Simulation summary

Within r2SCAN, Al substituting for Ni at the (011) twin boundary in MnP-type NiSi (one solute atom per 0.66 nm²) (remark: not checked against measurements) is found to have a minimum segregation energy over all sites, relative to a substitutional site in bulk NiSi (negative if bound) of -0.68 eV.